crystal, space group, system, method, remark, stored defect energy after relaxation [eV]
Si3N4, -, "N PKA, β-Si3N4 structure, on a threefold axis, bonded to 3 Si, 182-atom cell at 0 K, kicked along [-0.73 0.22 0.51 1], 40° from pointing at a bonded neighbour, on a line that passes 0.4 Å from the Si atom 4.3 Å ahead, one trajectory after a recoil of 15.7 eV", DFT (r2SCAN), not checked against measurements, 6.24
SiC, P6_3mc, "Si PKA, 4H stacking, struck atom on one of the non-equivalent sites with 4 C first neighbours, 0 K cell of 192 atoms, knock-on direction [0 1 -1 0.21], tilted 68° from the vector to a bonded neighbour, Si atom 2.6 Å ahead along the recoil line and 1.7 Å off it, individual trajectory with 24.8 eV initial kinetic energy", DFT (r2SCAN), not checked against measurements, 14.27
HfO2, -, "O PKA, baddeleyite-type monoclinic phase with a < b < c and β = 99°, 192-atom cell, T = 0 K, one run, primary knock-on atom bonded to 4 Hf, launched with 24.8 eV at ~3° off [010] and 48° from head-on with a bonded neighbour, aimed to miss the O atom 2.7 Å ahead by 0.4 Å", PBEsol on r²SCAN geometries, not checked against measurements, 4.74